Cu4 Nb5 Si4 (100) surface (space group #87), Si-terminated, with Cu beneath by DFT-r2SCAN -> work function 4.50 eV